Simulation summary

Sr2Rh4GeAs3 [P-4m2] was studied in r²SCAN, where its Rh–As nearest-neighbor distance equals 2.48 Å, its Rh–Ge nearest-neighbor distance equals 2.48 Å and its Sr–Rh nearest-neighbor distance equals 3.27 Å.